* YScRhCu (space group F-43m): DFT-r2SCAN absorption cross section per unit volume of a small sphere in water from 400 to 700 nm 24 μm²/μm³, absorption cross section per unit volume of a small sphere in water from 700 to 1350 nm 8.5 μm²/μm³
* C$_{10}$H$_6$N$_6$O$_3$ (space group #2): DFT-HSE06 calculated VBM–CBM gap 3.10 eV
* Cu$_3$Al$_2$ intermetallic (space group #166): DFT-r2SCAN (remark: metallic, and in good metals electrons carry most of the heat) bulk-to-shear modulus ratio 2.83, v$_l$ 5.69 km/s, transverse wave speed c$_T$ 2.79 km/s, average sound speed v$_{avg}$ 3.13 km/s, T$_{Debye}$ 401 K, minimum lattice thermal conductivity κ$_{min}$ 1.2 W/(m·K)
* CrNbSe4 (space group P-6m2): r2SCAN+rVV10 magnetic moment 0.00 μB/atom
* strontium chromium nitride (Sr$_3$CrN$_3$) (space group #176): DFT-r2SCAN compression modulus 53 GPa
* manganese carbide (Mn$_4$C) (space group #221): DFT-r2SCAN d$_{NN}$(Mn–C) 2.00 Å, shortest Mn–Mn bond length 2.83 Å
* Zr$_3$GeO$_8$ (space group #121): DFT-r2SCAN in-plane (ab) hole effective mass 2.8 m₀, hole mass parallel to the c-axis 2.4 m₀
* Cu$_3$Au$_4$Ga intermetallic (space group #51): DFT-r2SCAN cell volume per atom 14.9 Å3/atom
* calcium gold germanide (Ca$_3$Au$_4$Ge$_4$) (space group #71): DFT-r2SCAN product of resistivity and electron mean free path along the least favourable axis 19.4 ×10⁻¹⁶ Ω m²
* monoclinic Rb₂CeCu₃F₁₂ (space group Cm): DFT-r2SCAN cell volume per atom 16.1 Å3/atom
* LiBiHgF6 (space group P-31c): DFT-r2SCAN calculated lowest direct bandgap including spin-orbit interaction 3.49 eV
* lanthanum magnesium niobium oxide (La$_2$MgNbO$_6$) (space group #148): DFT-r2SCAN elastic stiffness constant C$_{15}$ -1.8 GPa
* barium gold aluminum germanide (Ba$_2$Au$_2$Al$_6$Ge$_3$) (space group #107): DFT-r2SCAN product of resistivity and electron mean free path along the least favourable axis 240 ×10⁻¹⁶ Ω m²
* AgW(PO$_4$)$_2$ (space group #12): r2SCAN+U elastic stiffness constant C$_{44}$ 14.6 GPa, elastic stiffness constant C$_{55}$ 46.2 GPa, elastic stiffness constant C$_{66}$ 33.6 GPa, elastic stiffness constant C$_{15}$ 39.0 GPa, elastic stiffness constant C$_{25}$ 26.6 GPa, elastic stiffness constant C$_{35}$ 32.6 GPa
* Sr4Ni (space group Pm-3m): DFT-r2SCAN wavelength at the reflectance minimum 480 nm, minimum reflectance of the dip 55 %
* Hf$_2$WAl$_3$ intermetallic (space group #166): DFT-r2SCAN shear elastic modulus 106 GPa, Young's modulus of elasticity 260 GPa, lateral contraction ratio ν 0.22, density ρ 9.88 g/cm³, bulk modulus 154 GPa, A^U 0.10
* Bi$_2$NiGeO$_6$ (space group #146): r2SCAN+U m$_e$* in the ab plane 0.93 m₀, m$_e$*[001] 0.86 m₀
* Ru$_2$ZrIn intermetallic (space group #225): DFT-r2SCAN cell volume per atom 16.8 Å3/atom
* Ga$_4$SiSe$_7$ (space group #7): DFT-HSE06 calculated VBM–CBM gap 2.33 eV
* yttrium cobalt tin germanide (YCo$_4$Sn$_4$Ge$_2$) (space group #121): DFT-r2SCAN shear elastic modulus 55.3 GPa, Young's modulus of elasticity 144 GPa, lateral contraction ratio ν 0.30, density ρ 8.21 g/cm³, bulk modulus 121 GPa, A^U 1.4
* Pd$_9$Ga$_2$Bi intermetallic (space group #123): DFT-r2SCAN mean atoms-in-molecules (AIM) basin volume for Pd 15.9 Å^3, mean atoms-in-molecules (AIM) basin volume for Ga 12.1 Å^3, mean atoms-in-molecules (AIM) basin volume for Bi 18.2 Å^3
* C$_8$H$_{16}$CuN$_6$O$_7$ (space group #2): r2SCAN+rVV10 average QTAIM charge of Cu 1.19 e, average QTAIM charge of C 0.79 e, average QTAIM charge of O -1.25 e, average QTAIM charge of N -0.99 e, average QTAIM charge of H 0.45 e
* strontium lanthanum osmium oxide (SrLaOsO$_6$) (space group #163): DFT-r2SCAN magnetic moment 0.11 μB/atom
* K$_2$SnSi$_3$O$_9$ (space group #176): DFT-HSE06 calculated lowest direct bandgap 6.26 eV, calculated band gap with SOC 5.95 eV, calculated lowest direct bandgap including spin-orbit interaction 6.26 eV